Compound	Theory	Remark	E_ads (free-atom reference) after it has entered or rearranged the surface [eV]
Ru monomer on Cu(100) with a quarter of the first-layer atoms replaced by Si	r2SCAN+rVV10	this method missed its lab check on metal adatoms; functionals disagree on its spin; the added element's arrangement is assumed; one such structure, met by chance	-5.421